{"compound": "amorphous InGaZnO4 of low density (5.53 g/cm³)", "system": "Ga atom (bonded to 4 O; 2.80 Å from the defect) at an O vacancy holding one H (charge +1; as H on metal; the missing O was bonded to 1 In, 1 Ga and 1 Zn; nearest metals Ga at 1.7 Å, Zn at 2.0 Å, In at 2.3 Å, Ga at 2.8 Å and Ga at 3.3 Å)", "method": "LAK on r2SCAN geometries", "remark": "such values missed their lab check; a learned potential made the glass; includes a lasting rearrangement of the glass", "gallium-71 quadrupolar coupling C_Q [MHz]": 16.2}